DFT results

We ran DFT-PBEsol on HoIn3 in Pm-3m (remark: doubtful) and found that its DOS near EF (about ±0.4 eV) is 1.591 states/eV per atom.

When the Vac_O^{×} defect in Ti5Si3O in P6_3/mcm (simulation box of 36 atoms) is calculated with HISS, the DOS near EF (about ±0.4 eV) is 0.369 states/eV per atom.